Simulation summary

r2SCAN+rVV10 gives monoclinic As2 Ru3 (No. 12) a volume per atom of 15 A^3/atom.